scalar-relativistic r²SCAN predicts that the isolated neutral Li–Si diatomic system (lowest electronic state found, positive if the Si end is positive) has a dipole moment at a separation of 0.25 Å of -1.19 D, a dipole moment at a separation of 0.3 Å of -0.55 D, a dipole moment at a separation of 0.35 Å of -0.06 D, a dipole moment at a separation of 0.4 Å of 0.10 D, a dipole moment at a separation of 0.45 Å of 0.10 D and a dipole moment at a separation of 0.5 Å of 0.01 D.
HSE06-D3//r²SCAN+rVV10 gives AlMe3 adsorbed on hydroxylated bixbyite Y2O3(111), with 3.1 bridging OH per nm² (coverage 0.52 per nm², intact) (remark: not checked against measurements) an adsorption energy referenced to half a gas-phase Al2Me6 dimer of -2.40 eV.
scalar-relativistic Hartree-Fock predicts that an isolated pair of neutral Rh atoms (lowest electronic state found, head-on collision, by centre-of-mass energy) (remark: not checked against measurements) has a closest-approach distance at 3000 eV of 0.4948 Å.
a collision-limit estimate on ωB97M(2)//PBE0-D3(BJ) gives the gas-phase reaction RhBr → Rh + Br (remark: not checked against measurements; spin-orbit coupling is treated only roughly; a ground state's spin is unsure) a log10(k∞,max/s⁻¹) at 200 °C of -21.8, a log10(k∞,max/s⁻¹) at 300 °C of -15.5 and a log10(k∞,max/s⁻¹) at 400 °C of -11.0.
r²SCAN gives oxygen interstitial (O_i) in amorphous In-Ga oxide with In:Ga = 3:1 (at a site where it rests at charge 0 as a peroxide ion, with O bonded to In at 2.16 Å, In at 2.25 Å, In at 2.45 Å, and O bonded to Ga at 2.01 Å, In at 2.10 Å) (remark: a learned potential made the glass; not checked against measurements, and a related check on crystals missed; the RPA puts such levels lower in energy; one site in one model) a (-2/0) charge transition level below the CBM of 0.38 eV.
r²SCAN predicts that O vacancy in the vicinity of the a-InGaZnO₄/a-SiO₂ interface (model no. 2) (6.6 Å into the amorphous InGaZnO4 from interface 1, at a site bonded to 3 Ga + 1 In) (remark: one site in one model; one charge is only metastable; the glass itself may hold the carrier; a nearby site is lower; a lower state of another sort isn't counted; a lower structure may be missing; the same calculation in HSE06 missed its lab check) has an ε(+2/+1) − E_VBM, a-InGaZnO₄ of 1.67 eV.
HSE06 on r²SCAN geometries gives an O atom (bonded to 3 In and 1 Zn; 3.54 Å from the defect) at interstitial H (charge +1; as a hydroxyl; nearest metals Zn at 2.5 Å, In at 2.6 Å, In at 2.6 Å, Zn at 2.6 Å and Zn at 2.9 Å) in amorphous In-Zn mixed oxide with a molar In-to-Zn ratio of 1:1 (remark: such values missed their lab check; a learned potential made the glass; includes a lasting rearrangement of the glass) a C_Q(¹⁷O) of 3.04 MHz.
transition-state theory on r²SCAN+rVV10 with RPBE's prefactor gives a single Hf adatom on the Ni(111) surface (remark: this method missed its lab check on barriers; only a scale, as the barrier is under 3 kT) a k_hop per path along the easiest direction (T = 250 °C) of 1.1e+11 s⁻¹ and a k_hop per path along the easiest direction (T = 400 °C) of 2.1e+11 s⁻¹.
r²SCAN+rVV10 predicts that a freestanding (001)-oriented Hf₀.₅Zr₀.₅O₂ thin film 6 cation layers thick, cut from the ferroelectric orthorhombic Pca2_1 phase (polar axis c, Hf and Zr in alternate planes, 1×2 cell, with 2 × (OH⁻ added on the positive face and H⁺ added on the negative face), doped with 1 La for Hf and 1 interstitial H per 53 Å² cell, dopants in the middle layers) (remark: not checked against measurements; includes a lasting rearrangement of the host; sensitive to the arrangement of H; its sign can depend on which middle layer the dopants took) has a dopant-induced shift in the vacuum-level step ΔE_vac (P+ surface minus P− surface) of -0.99 eV.
r²SCAN+rVV10 gives a 6-atom Cu cluster on Si(100)-(2×1), with one NH2 and one H on each dimer, and every NH2 on the same side of the row (unreacted with the surface) (remark: this method missed its lab check; an atom lies within the surface; a larger cell may hold a lower, longer shape; rests on an intact structure that is metastable against reacting with the surface; the flat form isn't level) an energy of the heaped or upright form less the flat-lying form of -0.45 eV.
ωB97M-V/SMD//B3LYP-D4 gives the second TS in the aqueous Si-O bond-breaking reaction between H₂SO₄ and the SiF₃-OSiH₃ cluster model of SiO₂ (3 further explicit waters, etchant at 1 mol/L, its parts already together, associative path; at this point: H transfer) a Wiberg bond index of the Si–O bond to the leaving group of 0.47, an intrinsic atomic orbital (IAO) charge on the Si center of 2.03 e and an IAO partial charge of the leaving oxygen atom of -0.89 e.
PBEsol predicts that the 4-formula-unit SrTiO₃ perovskite supercell with 3 Ba substituted for Sr (lowest arrangement found, (001) film clamped to the lattice of SrVO3, space group P4mm, pseudocubic axes a ≤ b) (remark: the same calculation in PBEsol on the r2SCAN+rVV10 structure missed its lab check; functionals give different forms of the perovskite cell; for one orientation of the dopants) has an aa component of the electronic dielectric tensor of 6.03, a b-axis optical permittivity of 6.03 and an ε_∞ (E ∥ c) of 5.06.
PBE0-D4//rev-vdW-DF2 predicts that the sublimation 2 MoOF4(s) → Mo2F8O2(g) (chain structure, space group P21/c, 8 formula units per primitive cell) (remark: the same calculation in rev-vdW-DF2 missed its lab check on differences between like compounds) has a static sublimation energy without vibrational contributions of 84.6 kJ/mol and a ΔH_sub(298 K) of 79.7 kJ/mol.
DD-PBE0 predicts that fluorine substituting for oxygen in amorphous indium gallium zinc oxide (In:Ga:Zn = 1:2:1) (remark: a learned potential made the glass; not checked against measurements; the sites that gave a value needn't be typical) has a σ(ΔE_rxn) over sites for filling V_O from ½F₂ (q = 0 → +1, E_F = E_C) of 0.43 eV and a σ(ΔE_rxn) over sites for filling V_O from ½F₂ (q = +2 → +1, E_F = E_C) of 0.44 eV.
PBEsol predicts that the band of the rock of CH2 bonded to C and N (mixed with the rock of CH3 bonded to C; the lower in wavenumber of 2 such; one mode per cell) at the reacting site after the step N-H* + Hf(NEtMe)4 → N-Hf(NEtMe)3* + HNEtMe on AlN(10-10), with one NH2 on each top Al and one H on each top N (0.9 nm² cell) (remark: not checked against measurements; the product may have lower forms; rough, from few k-points) has an infrared band strength per cell, summed over the two in-plane axes of 11 km/mol.
r²SCAN gives an additional potassium atom in the amorphous In₂O₃ matrix (charge +1, mean over cells) (remark: not checked against measurements; a learned potential made the glass) an energy barrier to migrate 10 Å from the most stable site of 3.07 eV.
r²SCAN ΔSCF on r²SCAN+rVV10 geometries predicts that a Si atom (bonded to H and 3 N, and to N of the surface) of intact adsorbed SiH(NMe2)3 on pristine TiN (100) facet (coverage 0.86 per nm²) (remark: not checked against measurements; the hole is probably overscreened in this small cell) has a core-level Si 2p3/2 binding-energy shift (relative to Si bonded to H and 3 N in gaseous SiH(NMe2)3, after adding the adsorbate-free surface's work function) of -1.12 eV and a final-state (screening) part of the Si 2p3/2 shift (relative to Si bonded to H and 3 N in gaseous SiH(NMe2)3, after adding the adsorbate-free surface's work function) of -2.34 eV.
ωB97M-V//ωB97X-D3(BJ) predicts that gaseous Rh(CO)(PMe3)⁻ (anion of: carbonyl(trimethylphosphine)rhodium) has a ground-state 2S + 1 value of 1.
r²SCAN gives an O–H defect pair (O_As–Hᵢ) in B3 aluminum arsenide (in its lowest form at each charge) (remark: not checked against measurements) an algebraically smallest eigenvalue of P_ij, the elastic dipole tensor, in the 0 charge state (positive if the crystal expands) of -16.9 eV, a middle principal value of the elastic dipole tensor P_ij at q = 0 (positive = expands the crystal) of -13.7 eV and a largest eigenvalue of the defect force-dipole tensor at charge 0 (positive when the defect expands the lattice) of 0.2 eV.
HSE06 at r²SCAN's lattice predicts that a F–Si defect pair (F_O–Si_Hf) in baddeleyite-type hafnia (charge +1, at a 3-fold site of O, C1 symmetry, atom: the defect's Si, with 5 O as neighbours) has a largest wavenumber from the one-atom partial Hessian (rest of the lattice frozen) of 550 cm^-1.
r²SCAN on r²SCAN+rVV10 geometries predicts that the adsorbed product of the step ZnEt2 → ZnEt* + Et* on uncovered (110) face of molybdenum (coverage 0.89 per nm²) (remark: the product may have lower forms) has a work function of the adsorbate-covered surface of 4.21 eV.
r²SCAN predicts that a symmetrical [1̄11] tilt boundary on the (972) plane (Σ = 67) in f.c.c. rhodium has a r_void,max (void center to nearest nucleus) of 2.17 Å.
HSE06 + Boltzmann transport with a constant relaxation time predicts that LaB₂C₂ (space group P4/mbm) (r2SCAN structure) (remark: the same calculation in r2SCAN missed its lab check on Hall coefficients for a constant mean free path) has a normal Hall coefficient at 295 K (low field along a, negative for n-type conduction) of -2.48 ×10⁻¹⁰ m³/C, a R_H (ordinary, B → 0, B ∥ c, T = 295 K, negative if electron-like) of -3.32 ×10⁻¹⁰ m³/C and a low-field ordinary Hall constant at 295 K, averaged over field directions (positive if hole-like) of -2.76 ×10⁻¹⁰ m³/C.
transition-state theory on optB88-vdW//r²SCAN+rVV10 (no better than guessing on published processes) predicts that the initial uptake of trimethylaluminium after the inhibitor aniline (100 Pa; a layer with a one-molecule gap in each cell wherever it stays) on clean Ru(0001) compared with amorphous Al₂O₃ with an OH density of 7.2 nm⁻² (precursor at 10 Pa) (remark: r2SCAN+rVV10 missed its lab check on sticking probabilities; first steps on ideal surfaces, not a film's selectivity; one patch of a glass that a learned potential made; the slab has a lower form; this approach missed its lab check on selectivity; uptake on Ru(0001) may be too high) has a log10[uptake rate on Ru(0001) / uptake rate on Al₂O₃] at 150 °C of 0.0.